Computed values

## N dangling bond bonded to three Ga, close to the interface of SiO2 on polar GaN faces, 1.0 Å into the GaN from interface 2, the N face, (000-1), of GaN against SiO2, total charge 0, reaction: among the atoms of N-H + H′2, a step that breaks H-H and forms N-H and Si-H
DFT (r2SCAN) results
remark: one path at one site in one model; a more direct path may be much lower; not checked against measurements
barrier for the forward reaction: 0.89 eV
Ea,rev: 0.75 eV

## •C≡C3 dangling-bond defect centered on a top-layer Si site near the SiO2/4H-SiC{0001} interface (model 4), 0.9 Å into the 4H-SiC from interface 1, the Si face, (0001), of 4H-SiC against SiO2, total charge +1, reaction: C-H + H on an anion → bare C + H2
HISS results
remark: one path at one site in one model; the reactants have a lower arrangement; the same calculation in HSE06 missed its lab check
barrier for the forward reaction: 2.24 eV
ΔE = E_final − E_initial: 1.19 eV

## ordinary In–O bond in the vicinity of the interface of amorphous Al2O3 on amorphous In3GaZn2O8, 1.7 Å into the amorphous In3GaZn2O8 from interface 1, total charge 0, reaction: among the atoms of In-O + HF, a step that breaks In-O, Zn-O, O-Al and O-H and forms Ga-F, In-O, In-O and O-H
DFT (r2SCAN) results
remark: one path at one site in one model; a more direct path may be much lower; not checked against measurements
barrier for the forward reaction: 0.73 eV
Ea,rev: 1.64 eV

## N dangling bond bonded to three Ga, close to the interface of Si3N4 on polar GaN faces, 0.9 Å into the GaN from interface 2, the N face, (000-1), of GaN against Si3N4, total charge 0, reaction: N-H + H′2 → N-H′ + HH′
r²SCAN+rVV10 results
remark: one path at one site in one model; not checked against measurements
barrier for the forward reaction: 2.14 eV
Ea,rev: 1.42 eV
ΔE = E_final − E_initial: 0.72 eV